Computed values

K2AuBi intermetallic [No. 63] by mBJ => theoretical E_g^dir − E_g (mBJ) 0.06 eV
CoTa2O6 (cobalt tantalum oxide) [No. 70] by r2SCAN+U => bulk modulus B 185 GPa